Computed values

Calculations on Y solute in ZrN (space group Fm-3m) (rich limits set by the pure elements or spontaneous vacancies, ignoring other compounds) with PBEsol on r²SCAN geometries (remark: the same calculation in r2SCAN missed its lab check) yield an activation energy for Zr-vacancy-mediated diffusion at equilibrium under Zr-rich conditions, referenced to the most stable site of 7.49 eV and an activation energy for Zr-vacancy-mediated diffusion at equilibrium under N-rich conditions, referenced to the most stable site of 4.52 eV.